Simulation summary

1. orthorhombic MoTaW (110) surface [Fmm2], 5.3 Å thick film: RPBE (remark: doubtful: it includes the strain energy of another functional's geometry) specific surface energy 3.12 J/m2
2. zirconia, (100)-oriented film, with a thickness of about 9 Å: PBE a-axis length 3.621 Å, lattice constant b 5.283 Å, mean NN distance 2.067 Å, thickness between the outermost atoms 7.395 Å
3. orthorhombic magnesium germanium nitride: PBE+D3 (remark: doubtful: it includes the strain energy of another functional's geometry) formation energy from the elements -0.64 eV/atom
4. PbSnSe2Te [R3m], Br substituting for Te, 1 in 7: rVV10 electronic density of states near the Fermi level (within about 0.4 eV) 0.498 states/eV per atom
5. trigonal HfN2Zr [P-3m1], substitutional bismuth impurity at the hafnium site (Bi_{Hf}), 1 out of 8: PBE electronic density of states near the Fermi level (within about 0.4 eV) 0.254 states/eV per atom
6. Al3NP2 [C222], C substituting for N, 1 in 4: MACE-MPA-0 (machine-learned potential) ΔE_sub 2.42 eV
7. fcc cobalt, ruthenium on a lattice site (Ru_{Co}), x_Ru = 12.5%: PBE a-axis length 3.572 Å, average of the 12 shortest interatomic distances from the doping site 2.526 Å
8. Hg2SO4 [P2/c], neutral S vacancy, 28-atom cell, from the pure elements: r²SCAN+D4 (remark: doubtful: it includes the strain energy of another functional's geometry) ΔE_f 9.09 eV
9. rhombohedral FNbSb (11-20) surface [R3m], 6.1 Å thick film: PET-MAD-S 1.6 (machine-learned potential) specific surface energy 0.37 J/m2
10. orthorhombic MoTi (010) surface [Cmmm], 7.0 Å thick film: LDA specific surface energy 2.52 J/m2
11. PbFCl [P63/mmc], O substituting for F, 25% O: revTPSS (remark: doubtful) total spin magnetic moment of the cell 0.406 Bohr magnetons, largest atomic spin magnetic moment 0.263 Bohr magnetons
12. Ga4AsSb3 [Cm]: r2SCAN (remark: doubtful: the gap is so narrow that the bands may be crossed or inverted) calculated minimum direct energy gap 0.061 eV [measured: GaAs0.25Sb0.75 (alloy, F-43m): band gap 0.68 eV (polycrystal, 300 K, optical)]
13. tetragonal BaNi2As2 [I4/mmm], (100) surface, 12.2 Å film: PBEsol specific surface energy 0.83 J/m2
14. alpha-nickel(II) sulfide (10-10) surface [P6_3/mmc], 11.8 Å thick film: vdW-DF-C09 electronic density of states near the Fermi level (within about 0.2 eV) 0.709 states/eV per atom
15. trigonal CSSc2 (11-20) surface [P3m1], 5.7 Å thick film: PBEsol electron affinity 2.18 eV
16. monoclinic HfS2Se2Sn [C2], substitutional aluminum impurity at the tin site (Al_{Sn}), 1 out of 5: HSE06@PBE (remark: doubtful) calculated largest eigenvalue gap in the neighborhood of the Fermi level 1.301 eV